Mg2AuGaSe4 [I-42m]; PBEsol; incompressibility 57 GPa
Ba3La2Y2O9 [R3]; SevenNet-l3i5 (machine-learned potential); incompressibility 91 GPa
Ag2CdSiS3Se [Cm]; PBEsol; incompressibility 64 GPa
Pb7Se6Te [C2/m]; PET-OMAD-S (machine-learned potential); incompressibility 46 GPa
LuCu6O8 [Fm-3m]; PBEsol; incompressibility 146 GPa
La3Zn2Al [P4/mmm]; PBEsol; incompressibility 52 GPa
MgCd3Zn2Te2S4 [Cm]; PET-OMat-S (machine-learned potential); incompressibility 48 GPa
Ni2GaP [P2_1/c]; PBEsol; incompressibility 162 GPa
CaCuBi [P6_3mc]; r2SCAN (remark: doubtful: it relaxed to a cell whose proportions differ from the given one's by over 8%); incompressibility 43 GPa
Al6PAs5 [C2]; MACE-MPA-0 (machine-learned potential); incompressibility 87 GPa
ordered Hf1.5Zr0.5Al [P-3m1]; PET-OMAD-S (machine-learned potential); incompressibility 108 GPa
CsKSe [P4/nmm]; r2SCAN; incompressibility 16 GPa
CaPdGe [P2_1/c]; PET-MAD-S 1.6 (machine-learned potential); incompressibility 64 GPa
Nb4VGe3 [I4/mcm]; PBEsol; incompressibility 197 GPa
Ta5VFeIr [Pmm2]; PET-OMat-S (machine-learned potential); incompressibility 218 GPa
AgAu3O4 [P-1]; MACE-MPA-0 (machine-learned potential); incompressibility 57 GPa
PdNi2Ge2Si [P4mm]; PBEsol; incompressibility 149 GPa
Cd2SnPbAs2Sb2 [P1]; PET-OMat-S (machine-learned potential); incompressibility 39 GPa
YScMn2CSi2 [Cm]; PET-OMat-S (machine-learned potential); incompressibility 125 GPa
K2RbAg3O6 [P2/m]; SevenNet-l3i5 (machine-learned potential); incompressibility 39 GPa
Y2Ni2Te [P-6m2]; SevenNet-0 (machine-learned potential); incompressibility 66 GPa
HfZrSbAs [P-6m2]; PBEsol; incompressibility 120 GPa
Zr2TiMoSe8 [C2/m]; rVV10; incompressibility 39 GPa
Hf3ScZn2Al6 [R3m]; PET-OMAD-S (machine-learned potential); incompressibility 107 GPa
BeZnSe2 [Pmc2_1]; r2SCAN; incompressibility 73 GPa
NaAgAl2Se4 [I-4]; LDA; incompressibility 51 GPa
Ba2Mg3Pt2 [C2/m]; MACE-MPA-0 (machine-learned potential); incompressibility 39 GPa
Fe2SN3 [Pm]; r2SCAN (remark: doubtful: the cell isn't fully relaxed); incompressibility 184 GPa
Zn2InAl2 [I4/mmm]; PBEsol; incompressibility 67 GPa
Y3ScPt4Ag4 [Cm]; PET-MAD-S 1.6 (machine-learned potential); incompressibility 105 GPa
AuSn2Bi [R-3m]; PBEsol; incompressibility 66 GPa
BaSrIrGa [Cm]; PET-OMat-S (machine-learned potential); incompressibility 33 GPa